We ran r2SCAN on orthorhombic Cr₂FeB₂ in Cmmm and found that its NN B–B separation is 1.75 angstrom, its nearest-neighbour bond length d(Cr–B) is 2.15 angstrom and its nearest-neighbour bond length d(Fe–B) is 2.19 angstrom.
When orthorhombic YScCr₂O₈ in F222 is calculated with r2SCAN+U shifted to the HSE06 gap, the refractive index along the a axis at 589 nm is 2.96, the b-axis refractive index at 589 nm is 2.99 and the index of refraction for c-polarized light (589 nm) is 3.03.
We ran r2SCAN+rVV10 on monoclinic C₈H₂Cl₂O₄Zn in P2₁/c and found that its calculated minimum direct band gap is 3.20 eV.
We ran r2SCAN on monoclinic TlHSO₄ in P2₁/m and found that its electric field gradient Vzz at Tl is -2.98 ×10²¹ V/m², its quadrupole asymmetry parameter for thallium is 0.33, its electric field gradient Vzz at H is 0.45 ×10²¹ V/m², its quadrupole asymmetry parameter for hydrogen is 0.81, its magnitude of the H quadrupole coupling constant is 0.031 MHz and its maximum hydrogen nuclear quadrupole resonance (NQR) frequency is 0.030 MHz.
We ran r2SCAN+rVV10 on monoclinic Ba₃Sn₂Sb₄ in C2/c and found that its occupied Sb 5s band center relative to the valence band maximum is -8.53 eV, its Sb 5p electron count per atom (filled states) is 4.3 and its occupied Sb 5p band center relative to the valence band maximum is -1.57 eV.
When monoclinic Ca₃Fe₃(AsO₄)₄ in P2₁/c is calculated with r2SCAN+U shifted to the HSE06 gap, the long-wavelength refractive index is 1.77, the optical permittivity ε_opt is 3.14, the 589 nm refractive index is 1.80, the optical birefringence (λ → ∞) is 0.020, the double refraction for 589 nm light is 0.022 and the Abbe number Vd is 38.
We ran r2SCAN on tetragonal ScPt₂Ga in I4/mmm and found that its absorption cross section per particle volume (C_abs/V) for a small sphere immersed in water, 400 to 700 nm is 15 μm²/μm³ and its absorption cross section per particle volume (C_abs/V) for a small sphere immersed in water, 700 to 1350 nm is 3.4 μm²/μm³.
When rhombohedral Mn₃TiS₆ in R3 is calculated with r2SCAN, the Mn 3d electron count per atom (filled states) is 5.2, the centroid of the occupied Mn 3d PDOS (EF = 0) is -3.60 eV, the Ti 3d electron count per atom (filled states) is 2.6, the centroid of the occupied Ti 3d PDOS (EF = 0) is -3.26 eV, the S 3p electron count per atom (filled states) is 4.8 and the centroid of the occupied S 3p PDOS (EF = 0) is -3.45 eV.